First-principles data

DFT-HSE06 predicts that Ca16Mg7ReBi16 (P1) has a theoretical band gap of 0.6 eV.

r2SCAN+rVV10 predicts that the (110) surface of Sc2OsAu (Fm-3m) has a work function of 4.1 eV.

DFT-r2SCAN gives SrLaGaO4 (P212121) a formation energy of -3.0 eV/atom.

r2SCAN+rVV10 predicts that BaSr2MgSi2O8 (P-3m1) has a volume of 13 Å³/atom.

the study of adsorption in HSE06+D4 (starting from r2SCAN's structures) predicts that the (100) surface of Ba2ScPaO6 (Fm-3m) has an adsorption energy of CO by HSE06+D4 of -0.45 eV.

DFT-r2SCAN predicts that the (102) surface of ThMn2Si2 (I4/mmm) has a work function of 3.6 eV.

DFT-HSE06 predicts that Zr3TiO8 (I-42m) has a theoretical least direct gap of 5.26 eV, a theoretical band gap with spin-orbit coupling of 5.20 eV, a density of 5.67 g/cm³ and an energy above competing phases of 34 meV/atom.

DFT-HSE06 gives Ge2Te3 (P-1) a theoretical band gap of 1.7 eV.

r2SCAN+rVV10 gives Cu16Hg7RuSi8Te24S8 (Cm) a volume of 25 Å³/atom.

r2SCAN+U predicts that BaMg2V2O8 (I4_1/acd) has a formation energy of -2.9 eV/atom.

r2SCAN+U gives the (121) surface of perovskite HoVO3 an adsorption energy of CO on a metal or metalloid ion of -0.86 eV.

Experimentally, YAlO3 (Pnma) has a density of 5.37 g/cm³ (perovskite, single crystal). r2SCAN+rVV10 gives orthorhombic yttrium orthoaluminate a density of 5.39 g/cm³, an energy above competing phases of -18 meV/atom and a cohesive energy of 7.04 eV/atom.